Ni₂GeO₄ (space group Fd3̄m), P substituting for O (PO), 1 in 32; PBEsol; substitution energy: 3.6 eV
ZnHgCd₂S₄ (space group Pmm2), neutral Hg-on-Zn antisite defect (HgZn), 32-atom cell, from the pure elements; HSE06 (remark: doubtful: it includes the strain energy of another functional's geometry); formation enthalpy: 1.4 eV
Ta3Te4 (space group P63/m); r2SCAN; ΔH_f: -0.3 eV per atom
infinite-layer CuSrO₂; r2SCAN; near-Fermi-level density of states (DOS, window half-width ≈ 0.4 eV): 0.182 states/eV per atom
SnHg₂Sr₃Ge (space group C2/c); SG4; near-Fermi-level density of states (DOS, window half-width ≈ 0.4 eV): 0.590 states/eV per atom
Zr₄N₃ (space group Cmmm); PBEsol; volume: 14 Å³ per atom
β-MoMgO₄ (space group C2/m), Zr substituting for Mo (ZrMo) (site 1 of 2), 1 in 4; r2SCAN; net spin magnetisation per cell: 2 Bohr magnetons; max. atomic spin moment m_s: 0.707 Bohr magnetons
InSnS₂Br (space group P2₁/m); rev-vdW-DF2 (remark: doubtful); direction-averaged hole mass m_h (harmonic mean): 0.529 mₑ
AuSbS2 (space group P-1), (100) surface, 10.7 Å film; HSE06; ionization energy: 6.2 eV
AgCuPt₁₀ (space group Cm); PET-MAD-S 1.6 (machine-learned potential) (remark: doubtful); volume: 15 Å³ per atom
InZn₃, (001) film, about 8 Å thick, with Pb for the outermost In; PBEsol (remark: doubtful); near-Fermi-level density of states (DOS, window half-width ≈ 0.2 eV): 0.205 states/eV per atom
LN-type TiZnO₃, Ni substituting for Ti (NiTi), 1 in 8; r2SCAN; substitution energy: 8.1 eV
W₂P₃ (space group C2/m), Se substituting for P (SeP) (site 1 of 3), 1 in 18; r2SCAN+SOC; near-Fermi-level density of states (DOS, window half-width ≈ 0.4 eV): 0.335 states/eV per atom
SnInCu₂Pd₂ (space group I4mm); vdW-DF2 (remark: doubtful: it includes the strain energy of another functional's geometry); ΔH_f: 0.0 eV per atom
MgCd₂S₃ (space group Cc); PET-OMat-S (machine-learned potential); ΔH_f: -0.9 eV per atom
YAu2Ga2 (space group P4/nmm), (100) surface, 6.4 Å film; HISS; vacuum work function: 4.4 eV
Co₃Cr (space group Pm3̄m); PBEsol; DOS spin polarization near E_F: -30.88 %; max. atomic spin moment m_s: 1.139 Bohr magnetons
Bi₂MgBa₂ (space group Ibam); PBEsol; arithmetic mean of the Voigt and Reuss shear moduli: 14.22 GPa; isotropic Young's modulus in the Voigt–Reuss–Hill (VRH) scheme: 36.80 GPa; Poisson's ratio (Hill): 0.294; polycrystalline longitudinal sound velocity: 2.809 km s⁻¹; S-wave velocity of the polycrystalline material: 1.518 km s⁻¹
Mo₂WTaSe₈ (space group P6̄m2), Cr substituting for Mo (CrMo), 1 in 6; r2SCAN+rVV10; near-Fermi-level density of states (DOS, window half-width ≈ 0.4 eV): 0.208 states/eV per atom
Ta₂Nb₃N₅ (space group Cm); rev-vdW-DF2 (remark: doubtful: it includes the strain energy of another functional's geometry); ΔH_f: -1.4 eV per atom
Hf2Ga2Al (space group Fdd2); PBEsol; ΔH_f: -0.5 eV per atom
YFe2GeP (space group I4mm), S substituting for P, 1 in 5; HSEsol; near-Fermi-level density of states (DOS, window half-width ≈ 0.4 eV): 0.309 states/eV per atom
Ag₁₁Sr₃ (space group C2/m), Y substituting for Sr (YSr) (16-fold site), 1 in 6; rMS-RPBEl (remark: doubtful: it includes the strain energy of another functional's geometry); substitution energy: -0.1 eV
InPd₂Tm₂ (space group P4/mbm), (100) surface, 3.8 Å film; PBEsol; DOS spin polarization near E_F: -84.87 %; max. atomic spin moment m_s: 1.288 Bohr magnetons
U2N2Te (space group I4/mmm); r2SCAN+SOC; near-Fermi-level density of states (DOS, window half-width ≈ 0.2 eV): 0.763 states/eV per atom; max. atomic spin moment m_s: 1.850 Bohr magnetons; maximum absolute m_orb over all atomic sites: 1.164 Bohr magnetons
BiSnAuPd (space group P3m1), (112̄0) surface, 4.3 Å film; SCAN+rVV10 (remark: doubtful: it includes the strain energy of another functional's geometry); E_surf: 0.8 J m-2
NpO₂F₂ (space group R3̄m); r2SCAN+rVV10; max. atomic spin moment m_s: 1.108 Bohr magnetons
BaTeSe₂ (space group C2/c), neutral Ba-site vacancy (VBa), 32-atom cell, from the pure elements; rev-vdW-DF2; formation enthalpy: 5.4 eV
AgPt3Cu2Al10 (space group Amm2); EAM (force field); bulk modulus K: 117 GPa
Pd₆NbMg (space group P4/mmm), neutral Mg-site vacancy (VMg), 32-atom cell; r2SCAN; near-Fermi-level density of states (DOS, window half-width ≈ 0.4 eV): 0.633 states/eV per atom
GaZnNi₂Sc₄ (space group R3̄m), (101̄0) surface, 6.6 Å film; HSE06; calculated band gap E_g: 0.0 eV
Ti₂ZrC₃ (space group I4/mmm), (110) surface, 4.4 Å film; r2SCAN; average nearest-neighbor distance ⟨d_NN⟩: 2.103 Å; film thickness t from the outermost nuclear positions: 2.314 Å; shortest interatomic distance d_min: 2.032 Å